DFT-PBEsol gives the (110) surface of Mg2La3In in P4/mmm (13.8 Å film) an electron work function of 3.35 eV. SOGGA gives the (100) surface of Co4Ni5 in I4/mmm (11.0 Å film) an electron work function of 4.58 eV. DFT (r2SCAN) predicts that the (10-10) surface of Ba2Ag3In6 in P-62m, no. 189 (film thickness 14.9 Å) has an electron work function of 3.00 eV. hybrid DFT (HSE06) gives a (100) film of Fe4Pt2Pd2Ni (about 11 Å thick (on the ordered crystal's own axes), with Ag for the outermost Pd) an electron work function of 4.11 eV. vdW-DF2 predicts that the (10-10) surface of Mg3Y3PdCu2 in P-62m, no. 189 (film thickness 6.4 Å) has an electron work function of 2.55 eV. DFT (LDA) gives an ultrathin sheet of Zr2TiTe6 in C2/m, no. 12 (2 layers thick) an electron work function of 5.20 eV. DFT (LDA) predicts that the (11-20) surface of NiAs-type CoSb (film thickness 7.6 Å) has an electron work function of 4.82 eV. DFT-PBEsol gives the (100) surface of Hf2Co2Zn in Immm (8.0 Å film) an electron work function of 4.40 eV.